Simulation summary

crystal & system & theory & remark & result \\
\hline
amorphous HfO2 with 6.7 OH per nm² & reaction O-[C4H12NSi]* + HfCp(OMe)3 → O-Hf(C5H5)(OMe)2* + [C4H12NSi]OMe (HfCp(OMe)3 = (cyclopentadienyl)trimethoxohafnium) at a full inhibitor layer of bis(dimethylamino)dimethylsilane (bound by SiMe2(NMe2)2 + H* → SiC4H12N* + C2H7N; 1.7 per nm²), 1.19 nm² cell, gas at 10 Pa & transition-state theory on ωB97M-V//r2SCAN+rVV10 & not checked against measurements; a higher saddle may lie on the way; no saddle was found; one patch of a glass that a learned potential made; the products lie above the transition state; with estimated vibrations & log10 of the site-normalized net reaction rate in s⁻¹ at 150 °C, with competing channels neglected -3.7; log10 of the site-normalized net reaction rate in s⁻¹ at 250 °C, with competing channels neglected -4.2; log10 of the site-normalized net reaction rate in s⁻¹ at 350 °C, with competing channels neglected -4.4 \\
clean (111) surface of copper & MoO2Cl2 adsorbed on a full inhibitor layer of butanethiol (bound by BuSH → C4H9S* + ½ H2; 6.1 per nm²), less one molecule per cell,, 1.48 nm² supercell & transition-state theory on optB88-vdW//r2SCAN+rVV10 & not checked against measurements; the inhibitors move aside, over an unknown barrier; with estimated vibrations & log10 of the first-order rate constant for molecular desorption in s⁻¹ at 400 °C 10.9; log10 of the first-order rate constant for molecular desorption in s⁻¹ at 550 °C 12.1 \\
bare TiN(100) surface & reaction Ru(EtCp)2 → C14H17Ru* + H* (by C-H scission, on the surface's metal atoms; Ru(EtCp)2 = bis(ethylcyclopentadienyl)ruthenium) at a full inhibitor layer of 1-octanethiol (bound by OctSH → C8H17S* + ½ H2; 5.6 per nm²), 1.78 nm² supercell & r2SCAN+rVV10 & not checked against measurements; from a constrained structure, not a true saddle; its electronic state is in doubt & reaction barrier from the adsorbed state 7.07 eV \\
bare W(110) & reaction MoOCl4 → MoOCl3* + Cl* at a full inhibitor layer of butanethiol (bound by BuSH → C4H9S* + ½ H2; 6.1 per nm²), 1.48 nm² cell & r2SCAN+rVV10 & not checked against measurements; the inhibitors move aside, over an unknown barrier & energy change of reaction from isolated reactants to adsorbed products -1.33 eV \\